DFT results

HSE06 gives the (010) surface of monoclinic Ba$_2$YS$_3$ (barium yttrium sulfide) (space group C2/m) (thickness t = 6.3 Å) a workfunction of 2.40 eV.
HSE12+SOC predicts that the tetragonal Ta-V-W compound TaVW$_4$(110) surface (space group P4/mmm) (thickness t = 4.4 Å) has a workfunction of 4.77 eV.
EV93 gives the (10-10) surface of SrAgIn (space group P-62m) (13.5 Å film) a workfunction of 2.26 eV.
HISS predicts that the tetragonal Fe-Au compound FeAu$_4$(101) surface (space group I4/mmm) (thickness t = 8.4 Å) has a workfunction of 4.92 eV.